Simulation summary

Formula  Symmetry  System  Theory  Work function [eV]
monoclinic Sr3Au2Sn2(001) surface  C2/m  22.7 Å thick film  HSE  3.4
La3Ga2Ge4  -  (001) film, thickness t ≈ 8 Å (ordered-cell indices), In substitution at the outermost Ga sites  GAM  3.9
IrCoPtAl  P4mm  (110) surface, 7.8 Å film  SCAN+rVV10  5.0
Au2Cu3  -  (001) film, around 15 Å in thickness  MS0  4.9
hexagonal GdAgSi(10-10) surface  P-62m  18.1 Å thick film  GGA-PBEsol  2.9
hexagonal HfTiGe(10-10) surface  P-62m  12.1 Å thick film  BEEF-vdW  4.0
hexagonal Hf3Co2Zn3(10-10) surface  P-62m  17.4 Å thick film  HSE  3.8
tetragonal YAg2Al2(110) surface  P4/nmm  4.2 Å thick film  N12  3.8
Co2Pd2Ni5  -  (100) film, ~10 Å thick, indexed on the ordered crystal's axes  BEEF-vdW  4.7
monoclinic Au8Zn2Sn(100) surface  C2/m  14.1 Å thick film  optB88-vdW  5.0
rhombohedral MgCoO3(0001) surface  R-3  13.5 Å thick film  r2SCAN+rVV10  7.2
monoclinic Nb2WS6  C2/m  sheet, 2-layer  r2SCAN+rVV10+SOC  5.7